Within PBEsol, a Cs2KIrF6(110) slab (Fm-3m, #225) (9.6 Å thick film) is found to have a CBM depth below vacuum of 1.90 eV. The (11-20) surface of GaBP2 (P3m1) (7.0 Å film) was studied in PBEsol, where its CBM depth below vacuum equals 4.28 eV. Within HSE06, a wolframite-type GaTaO4(001) slab (P2/c, #13) (5.0 Å thick film) is found to have a CBM depth below vacuum of 3.51 eV. The (0001) surface of α-Ga2O3 (R-3c) (4.5 Å film) was studied in r2SCAN, where its CBM depth below vacuum equals 3.44 eV. In experiments on Ga2O3 (β), the electron affinity is 4 eV (bulk). Within HSEsol, the (010) surface of Pb5SSe2Te2 (C2/m) (8.8 Å film) is found to have a CBM depth below vacuum of 3.49 eV. Within BEEF-vdW, an InAl2B2As5(11-20) slab (R3m, #160) (5.7 Å thick film) is found to have a CBM depth below vacuum of 4.46 eV. a CsCdAs(100) slab (P4/nmm, #129) (6.9 Å thick film) was studied in HISS, where its CBM depth below vacuum equals 2.43 eV. a LaY2ScO6(010) slab (Cm, #8) (5.6 Å thick film) was studied in HSE06, where its CBM depth below vacuum equals 1.18 eV. A 2D sheet of ZrS2 was studied in MS2, where its CBM depth below vacuum equals 5.20 eV. Within r2SCAN, the (010) surface of Sr2ZnPBi (P21/m) (6.7 Å film) is found to have a CBM depth below vacuum of 2.90 eV. A (010)-oriented surface of sanguite (KCuCl3) (P2_1/c, #14) (13.7 Å thick film) was studied in vdW-DF2 (remark: not the ground state), where its CBM depth below vacuum equals 5.38 eV. A 2D sheet of CaSb2F12 (P-1, #2) (2 layers thick) was studied in HSE06+D3, where its CBM depth below vacuum equals 5.11 eV. Within HSEsol, a BeZn3Se4(100) slab (I-42m, #121) (8.3 Å thick film) is found to have a CBM depth below vacuum of 4.78 eV. a Mg2CdS2Se(010) slab (Cmc2_1, #36) (10.7 Å thick film) was studied in PBEsol, where its CBM depth below vacuum equals 3.85 eV. a SrCuSF(100) slab (P4/nmm, #129) (5.8 Å thick film) was studied in r²SCAN+D4, where its CBM depth below vacuum equals 2.37 eV. The (010) surface of BaAuSbTe3 (P21/m) (4.4 Å film) was studied in HSEsol, where its CBM depth below vacuum equals 3.60 eV.